{"compound": "Pd4In3Sn", "space_group": "Im-3m", "method": "DFT-r2SCAN", "interband imaginary permittivity ε″ at 0.5 eV": 52, "interband imaginary permittivity ε″ at 0.75 eV": 22, "interband imaginary permittivity ε″ at 1 eV": 19, "interband imaginary permittivity ε″ at 1.25 eV": 22, "interband imaginary permittivity ε″ at 1.5 eV": 15, "interband imaginary permittivity ε″ at 2 eV": 13}
{"compound": "Y3Hf3CoTe2", "space_group": "P-62m", "method": "DFT-r2SCAN", "interband imaginary permittivity ε″ at 3 eV": 14, "interband imaginary permittivity ε″ at 5 eV": 9.0}